Simulation summary

At the r²SCAN+U+rVV10 level, Fe2O9S2 (C2/m, no. 12) shows a bulk modulus of 72 GPa. At the DFT-r2SCAN level, InMo2Se6V (P3m1, no. 156) shows a bulk modulus of 34 GPa.